Calculated properties

Task: estimate the HSE06 result for a neutral Mg-on-Ga antisite in Mg3ZnGa4 (P-1) (32-atom cell).
Answer: density of states within about 0.4 eV of the Fermi level 0.298 states/eV per atom

Q: What does HISS give for the point defect Zn_Hg (site 1 of 3) in Cd2Hg5Te7 (No. 119) (site fraction 1/10)?
A: The calculated widest gap near the Fermi level is 0.754 eV and the calculated gap between filled and empty levels is 0.754 eV.

Q: What does HSE06 give for thorium nitride fluoride (No. 166)?
A: The volume is 16 Å³ per atom.

Task: estimate the PBEsol result for a neutral Sc vacancy (site 2 of 6) in MgSc3N (P1) (30-atom cell, from the pure elements).
Answer: defect formation energy 3.3 eV

Task: estimate the SOGGA result for the point defect Zr_Sn (q = 0) (site 1 of 4) in ZrMn6AlSn5 (No. 187) (cell size N_atoms = 39).
Answer: density of states within about 0.4 eV of the Fermi level 0.688 states/eV per atom, spin polarisation near the Fermi level -3.35 % and largest spin moment on one atom 2.231 μB

Task: estimate the r2SCAN result for the point defect Al_Ge (4-fold site) in La2Zn4SnGe3 (No. 21) (site fraction 1/9) (remark: doubtful: it includes the strain energy of another functional's geometry).
Answer: substitution energy -0.2 eV

Q: What does GW (G0W0@r2SCAN) give for Cd7HgS7Se (No. 8)?
A: The calculated widest gap near the Fermi level is 1.510 eV and the calculated gap between filled and empty levels is 1.510 eV.

Task: estimate the r2SCAN result for a TiNbSb(100) slab (No. 107) (3.5-Å-thick slab).
Answer: mean distance to the nearest neighbour 2.678 Å, distance between the film's outermost nuclei 1.644 Å and shortest distance between two atoms 2.604 Å

Task: estimate the HSE06 result for YBi3O4Se2 (No. 38).
Answer: volume 18 Å³ per atom

Task: estimate the HSE06 result for AlGa3Se4TeS (No. 6).
Answer: energy of formation -0.7 eV per atom

Task: estimate the GW (G0W0@r2SCAN) result for Cu2CoBr4 (I-42m).
Answer: calculated band gap 2.6 eV

Q: What does BLYP give for the point defect Ta_Ti in TiAu2 (No. 139) (site fraction 1/9) (remark: doubtful: it includes the strain energy of another functional's geometry)?
A: The substitution energy is 1.4 eV.

Q: What does rVV10 give for a sheet of InSb5Te9 (Cm) (1 layer)?
A: The cleavage energy is 0.4 J/m².

Q: What does r2SCAN give for Zr2VCoCu2 (No. 12)?
A: The volume is 15 Å³ per atom.

Task: estimate the MACE-MPA-0 (machine-learned potential) result for a ZrCoSi(010) slab (No. 11) (7.5-Å-thick slab).
Answer: surface energy 2.3 J/m²

Q: What does PBEsol give for a (0001)-oriented film of Cu2Sn3 (t ≈ 13 Å, outermost Sn atoms replaced with Sb)?
A: The density of states within about 0.2 eV of the Fermi level is 0.432 states/eV per atom.

Q: What does LDA give for an Y5P4S(110) slab (No. 87) (12.5-Å-thick slab)?
A: The work function is 3.7 eV.

Task: estimate the SevenNet-l3i5 (machine-learned potential) result for the point defect Bi_Zr (6-fold site) in Zr3Ge2SiN8 (No. 44) (site fraction 1/6) (remark: doubtful: it relaxed to a cell whose proportions differ from the given one's by over 8%).
Answer: substitution energy 5.4 eV

Q: What does r2SCAN give for Ti6InBi (No. 38)?
A: The lattice constant a is 4.791 Å, the lattice constant b is 6.031 Å and the lattice constant c is 10.11 Å.

Q: What does HISS give for the (11-20) surface of Sr2AsI (R-3m) (9.1 Å film)?
A: The calculated smallest direct gap is 1.821 eV.

Task: estimate the PBEsol result for the (100) surface of Sn4PSe3 (I4/mmm) (5.8 Å film).
Answer: work function 4.4 eV

Q: What does r2SCAN give for the point defect Cl_O (4-fold site) in NiCu3O6 (No. 65) (site fraction 1/18)?
A: The density of states within about 0.4 eV of the Fermi level is 0.327 states/eV per atom, the spin polarisation near the Fermi level is -34.14 %, the net spin moment of the cell is 9.986 μB and the largest spin moment on one atom is 0.930 μB.

Q: What does PBEsol give for Pb substituting for Ta (site 1 of 3) in TiTaC2 (P4mm) (1 in 12)?
A: The substitution energy is 8.8 eV.

Task: estimate the LDA result for Cd5Se4Te (No. 82) (remark: doubtful: it includes the strain energy of another functional's geometry).
Answer: energy of formation -0.5 eV per atom